At the r²SCAN+rVV10//rev-vdW-DF2 level, the reaction CH3CH(CH3)OH* → CH3CH(CH2)OH* + H* on Rh(111) precovered with 3.0 PF3 per nm² (1.01 nm² cell) (remark: the same calculation in rev-vdW-DF2 missed its lab check on clean surfaces' barriers; any barrier to entering the layer is left out; the slab's lower magnetic state isn't used) shows an energy of the activated complex relative to the reactant in the gas phase of -0.46 eV.

According to r²SCAN+rVV10//rev-vdW-DF2, the surface reaction NH3_ads → NH2_ads + H_ads on Mo(110) with 10.7 × 10¹⁴ cm⁻² of preadsorbed F (A = 1.12 nm²) (remark: the same calculation in rev-vdW-DF2 missed its lab check on clean surfaces' barriers; the layer has a lower arrangement that the search missed; the barrier may be too high, as the path starts above the reactants' lowest state; any barrier to entering the layer is left out) has an energy of the activated complex relative to the reactant in the gas phase of -0.32 eV.

At the r²SCAN+rVV10//rev-vdW-DF2 level, AlHI2(a) → AlHI(a) + I(a) on RhAl(110)-Al/Rh (remark: the same calculation in rev-vdW-DF2 missed its lab check) shows an energy of the activated complex relative to the reactant in the gas phase of -3.29 eV.

According to r²SCAN+rVV10//rev-vdW-DF2, the reaction Ru(PhEt)(chd)* → Ru(cyclo[CH2CHCHCHCHCH])(PhEt)* + H* on Ru(0001) precovered with 10.1 H per nm² (1.59 nm² cell, PhEt: ethylbenzene, chd: 1,3-cyclohexadiene) (remark: the same calculation in rev-vdW-DF2 missed its lab check on clean surfaces' barriers; the search may have missed a lower arrangement of the layer; any barrier to entering the layer is left out) has an energy of the activated complex relative to the reactant in the gas phase of -0.67 eV.

According to RPBE//rev-vdW-DF2, the reaction AlH2(EtCp)* → AlH2* + (EtCp)* on Al/Ir-terminated IrAl(110) (remark: the path may rise further; only an estimate, as no saddle converged) has an energy of the activated complex relative to the reactant in the gas phase of -1.85 eV.

At the RPBE//rev-vdW-DF2 level, the splitting of an AlI adsorbate into aluminum and iodine adatoms on the Al3Ta(110) face terminated by its aluminum layer (remark: the saddle has no imaginary mode on a rigid slab) shows an energy of the activated complex relative to the reactant in the gas phase of -1.14 eV.

At the RPBE//rev-vdW-DF2 level, N,N'-dimethylacetamidinate (Me-amd) dissociation Al(Me-amd)Cl2* → AlCl2* + Me-amd* on Al/Sc-terminated Al3Sc(111) (Me-amd: N,N'-dimethylacetamidinate) shows an energy of the activated complex relative to the reactant in the gas phase of 0.51 eV.

According to rev-vdW-DF2, the elementary step MoOCl4* → MoOCl3* + Cl* on the Si termination of tetragonal MoSi2(112) at 12.1 nm⁻² O precoverage (A = 1.24 nm²) (remark: this method missed its lab check on clean surfaces' barriers; the layer has a lower arrangement that the search missed; the surface itself rearranges; may include a further rebuilding of the surface; any barrier to entering the layer is left out; the top lies below the separated reactants or products) has an energy of the activated complex relative to the reactant in the gas phase of -1.63 eV.

At the optB88-vdW//rev-vdW-DF2 level, AlClI2(a) → AlI2(a) + Cl(a) on CoAl(110)-Al/Co (remark: the same calculation in rev-vdW-DF2 missed its lab check) shows an energy of the activated complex relative to the reactant in the gas phase of -2.38 eV.

According to RPBE//rev-vdW-DF2, surface decomposition of SiH3I* to SiH3* + I* on the Si termination of NiSi2(111) has an energy of the activated complex relative to the reactant in the gas phase of 0.65 eV.

According to RPBE//rev-vdW-DF2, the reaction SiCl3CH3* → CH3* + SiCl3* on Cu(111) (remark: a lower path, on which other bonds change too, may exist; only an estimate, as no saddle converged; further bonds break past the saddle) has an energy of the activated complex relative to the reactant in the gas phase of 2.72 eV.

According to RPBE//rev-vdW-DF2, the surface step SiCl3CH3(ads) → SiCl2CH3(ads) + Cl(ads) on CsCl-structured RuSi(110) with mixed Ru/Si termination (remark: DFT didn't follow the whole path) has an energy of the activated complex relative to the reactant in the gas phase of 1.44 eV.

According to rev-vdW-DF2, the reaction SiH2I2* → SiH2I* + I* on Si/Ti-terminated C54-TiSi2(131) (axes a < b < c) (remark: this method missed its lab check; it probably has a faster way to split) has an energy of the activated complex relative to the reactant in the gas phase of -2.20 eV.

According to rev-vdW-DF2, the reaction AlH(CH3)2* → AlH(CH3)* + CH3* on Al/Ni-terminated NiAl(110) precovered with 8.5 CO per nm² (A = 0.94 nm²) (remark: this method missed its lab check on clean surfaces' barriers; any barrier to entering the layer is left out) has an energy of the activated complex relative to the reactant in the gas phase of -0.36 eV.

At the r²SCAN+rVV10//rev-vdW-DF2 level, surface decomposition of SiH3CH3* to SiH2CH3* + H* on the Si termination of TaSi2(10-12) (remark: the same calculation in rev-vdW-DF2 missed its lab check; a reactant or product has no intact minimum) shows an energy of the activated complex relative to the reactant in the gas phase of -0.84 eV.

According to RPBE//rev-vdW-DF2, dissociation of surface-bound cyclo[CH2CH2CH2CH2CH2] into cyclo[CH2CH2CH2CH2CH]* and H* on NbSi2(10-12) terminated by Si has an energy of the activated complex relative to the reactant in the gas phase of 1.77 eV.

At the rev-vdW-DF2 level, the reaction Cu(hfac)2* → Cu(CF3C(O)CC(CF3)O)(hfac)* + H* on Al-terminated θ-CuAl2(001) precovered with 15.9 Al per nm² (1.83 nm² cell, hfac: hexafluoroacetylacetonate) (remark: this method missed its lab check on clean surfaces' barriers; only an estimate, as no saddle converged) shows an energy of the activated complex relative to the reactant in the gas phase of -2.25 eV.

According to rev-vdW-DF2, the reaction AlH3(N(CH3)3)* → AlH2(N(CH3)3)* + H* on Al-terminated RuAl(100) precovered with 14.9 Al per nm² (A = 1.07 nm²) (remark: this method missed its lab check on clean surfaces' barriers; the layer is metastable) has an energy of the activated complex relative to the reactant in the gas phase of -0.95 eV and a difference in gas-referenced transition-state energy between the covered and clean surfaces (covered − clean) of 0.28 eV.

At the RPBE//rev-vdW-DF2 level, the dissociation of SiI3N(C(CH3)(NCH(CH3)2))(CH(CH3)2)* into iPr-amd* and SiI3* on Si-terminated CoSi2(111) (iPr-amd: N,N'-diisopropylacetamidinate) shows an energy of the activated complex relative to the reactant in the gas phase of 3.06 eV.